[DD-PBE0] O interstitial in amorphous In-Ga-O (In:Ga = 1:1), site hosting a peroxide anion at net defect charge 0, cation–O distances 1.91 Å (Ga) and 2.38 Å (In) for one atom, 2.12 and 2.13 Å (both In) for the other (remark: a learned potential made the glass; not checked against measurements, and a related check on crystals missed; a single hole may be bound too weakly; one site in one model): (0/−) CTL below the CBM = 0.68 eV, (−/2−) CTL below the CBM = 1.52 eV, (0/−) CTL above the VBM = 2.81 eV, (−/2−) CTL above the VBM = 1.97 eV
[r2SCAN meta-GGA] O interstitial in low-density amorphous InGaZnO4 (5.53 g/cm³), site hosting a peroxide anion at net defect charge 0, cation–O distances 1.87 Å (Ga) and 1.95 Å (Zn) for one atom, 1.96 and 2.19 Å (both Zn) for the other (remark: a learned potential made the glass; not checked against measurements, and a related check on crystals missed; the RPA puts such levels lower in energy; one site in one model; includes a lasting rearrangement of the glass): (0/2−) CTL below the CBM = 1.39 eV
[r2SCAN meta-GGA] interstitial O2 in amorphous Ga-Zn-O (Ga:Zn = 1:2), mean over sites beside voids (remark: a learned potential made the glass; not checked against measurements, and a related check on crystals missed): (0/2−) CTL below the CBM = 0.45 eV, (0/−) CTL below the CBM = 0.47 eV, (−/2−) CTL below the CBM = 0.44 eV
[HSE06 hybrid DFT] vacant O site in amorphous In–Zn oxide (In:Zn = 1:1), averaged over 3 sites with 3 In and 1 Zn around the O site (remark: a learned potential made the glass; not checked against measurements; the RPA puts such levels lower in energy; leaves out sites that trap nothing; some of its traps are shallow in r2SCAN, and may ionise in a larger cell): (2+/0) CTL below the CBM = -0.27 eV
[HSE06 hybrid DFT] one F atom replacing one O atom in amorphous In-Ga-Zn oxide (In:Ga:Zn atomic ratio 1:4:1), O site originally coordinated by three Ga at 1.82, 2.03 and 2.18 Å and one In at 2.34 Å (remark: a learned potential made the glass; not checked against measurements; one site in one model): (+/−) CTL below the CBM = -0.22 eV
[HISS] H interstitial in amorphous In-Mg-O (In:Mg = 5:1), mean across samples (remark: a learned potential made the glass; not checked against measurements): E_CBM − ε(+1/-1) for the lowest-energy site at each q (hydride only at q = -1) = -0.95 eV
[DD-PBE0] O interstitial in amorphous In-Zn-O (In:Zn = 2:1), site where it relaxes to a peroxide ion in the 0 charge state, with one O coordinated to In at 2.11 and 2.23 Å and the other to Zn at 1.97 Å and In at 2.20 Å (remark: a learned potential made the glass; not checked against measurements, and a related check on crystals missed; a single hole may be bound too weakly; one site in one model; includes a lasting rearrangement of the glass): (0/−) CTL below the CBM = 0.75 eV, (−/2−) CTL below the CBM = 1.30 eV, (0/−) CTL above the VBM = 1.86 eV, (−/2−) CTL above the VBM = 1.31 eV
[HISS] O vacancy holding one H in amorphous In-W oxide (In:W = 14:1), mean value over the sites (remark: a learned potential made the glass; not checked against measurements; single trapped electrons weren't searched, and may be lower in hybrids; some of its traps are shallow in r2SCAN, and may ionise in a larger cell; leaves out sites that trap nothing; at some sites another trap is over 1 eV lower): (+/−) CTL below the CBM = -0.84 eV, EC − ε(+1/-1) after any downhill hop in each charge state = -0.91 eV
[HSE06 (relaxed in HSE06)] one Cl atom replacing one O atom in amorphous In-Ga-Zn oxide (In:Ga:Zn atomic ratio 1:1:2), O site with initial bond lengths O–Zn = 1.93, 2.01, 2.11 Å and O–In = 2.08 Å (remark: a learned potential made the glass; not checked against measurements; one site in one model; one of its charges may have a lower form; the ion has left its site, so it's more like an interstitial near a neutral vacancy; includes a lasting rearrangement of the glass): (+/−) CTL below the CBM = -0.36 eV
[HISS] doubly H-occupied O vacancy in amorphous indium gallium oxide (In/Ga = 1/5), mean value over the sites (remark: a learned potential made the glass; not checked against measurements): (2+/0) CTL below the CBM = 0.31 eV, EC − ε(+2/0) after any downhill hop in each charge state = 0.33 eV
[DD-PBE0] interstitial hydrogen in amorphous indium silicon zinc oxide (In:Si:Zn = 3:1:2), N = 145 atoms, sample 3 (remark: a learned potential made the glass; not checked against measurements): E_CBM − ε(+1/-1) for the lowest-energy site at each q (hydride only at q = -1) = -0.12 eV, energy separation EC − ET for the +1/-1 transition between the lowest-energy sites of the two charge states = 0.11 eV
[HISS] F on O's site in amorphous In-Ga-Zn oxide (In:Ga:Zn = 3:1:1), at an O site originally bonded to In at 2.06 Å, In at 2.06 Å, In at 2.17 Å (remark: a learned potential made the glass; not checked against measurements; one site in one model; one of its charges may have a lower form; it settled at another place or with other bonds; includes a lasting rearrangement of the glass): (+/−) CTL below the CBM = -0.34 eV